{"formula": "lithium niobium vanadium selenide (Li₂NbVSe₄)", "sg": "P6̄m2", "xc": "DFT (PBEsol)", "energy of formation [eV/atom]": -1.1}
{"formula": "Ta8Nb2C5", "sg": "P-1", "case": "Mn substituting for Ta (site 1 of 4), 1 in 16", "xc": "PET-OMat-S (machine-learned potential)", "substitution energy [eV]": 1.4}
{"formula": "sodium palladium hydride (Na₂PdH₄)", "sg": "I4/mmm", "xc": "DFT-LDA", "volume [Å³/atom]": 12}
{"formula": "Zr10Ga3Bi3", "sg": "P-62m", "case": "neutral Ga vacancy, 32-atom cell, from the pure elements", "xc": "HSE06 hybrid DFT", "remark": "doubtful: it includes the strain energy of another functional's geometry", "defect formation energy [eV]": 4.1}
{"formula": "gallium aluminum nitride (Ga₄Al₃N₇)", "sg": "R3m", "case": "O incorporated on the N sublattice (site 1 of 7), 4.76% O-doped", "xc": "HSE06 hybrid DFT", "calculated widest gap near the Fermi level [eV]": 2.916, "calculated gap between filled and empty levels [eV]": 0.000}
{"formula": "manganese copper sulfide (MnCu₄S₅)", "sg": "I4̄", "xc": "vdW-DF2", "density of states within about 0.2 eV of the Fermi level [states/eV per atom]": 0.460, "spin polarisation near the Fermi level [%]": 34.33, "largest spin moment on one atom [μB]": 1.773}
{"formula": "yttrium indium oxide", "sg": "Pnma", "case": "(100) face, d_slab = 8.7 Å", "xc": "r2SCAN+rVV10", "ionization energy [eV]": 6.0}
{"formula": "YTiSi₂O₇", "sg": "C2", "case": "neutral Si vacancy defect, calculated in a cell of 33 atoms", "xc": "GW (G₀W₀@r2SCAN)", "calculated widest gap near the Fermi level [eV]": 3.565, "calculated gap between filled and empty levels [eV]": 2.361}
{"formula": "Co-Cu-Al compound Co₄CuAl₅", "sg": "C2/m", "xc": "SevenNet-l3i5 (machine-learned potential)", "volume [Å³/atom]": 12}
{"formula": "Cd2Hg3Se3Te2", "sg": "Cm", "case": "Cl substituting for Se (site 3 of 3), 1 in 9", "xc": "r2SCAN+SOC", "remark": "doubtful: it includes the strain energy of another functional's geometry", "substitution energy [eV]": -0.3}
{"formula": "SrGe2P2", "sg": "R-3m", "case": "Si substituting for P, 1 in 14", "xc": "r2SCAN+rVV10", "density of states within about 0.4 eV of the Fermi level [states/eV per atom]": 0.096}
{"formula": "Fe-Co-Pt-Cu compound FeCo₄Pt₆Cu", "sg": "Pmm2", "xc": "MACE-MPA-0 (machine-learned potential)", "volume [Å³/atom]": 14}
{"formula": "Co2Ni8Zn", "sg": "C2/m", "case": "(100) surface, 12.2 Å film", "xc": "DFT (PBEsol)", "net moment [μB/atom]": 0.7}
{"formula": "W₃Mo₂S₅Se₅", "sg": "Cm", "case": "neutral S on the Se site (site 2 of 5), 30-atom cell, μi = μi(pure element)", "xc": "r2SCAN+D3(BJ)", "defect formation energy [eV]": -0.4}
{"formula": "Mg-In-Sn compound MgIn₃Sn₂", "sg": "Cmmm", "case": "(010) face, d_slab = 21.4 Å", "xc": "DFT (PBEsol)", "surface energy [J/m2]": 0.4}
{"formula": "La3Ta2N6", "sg": "I4/mmm", "xc": "HISS", "density of states within about 0.4 eV of the Fermi level [states/eV per atom]": 0.139}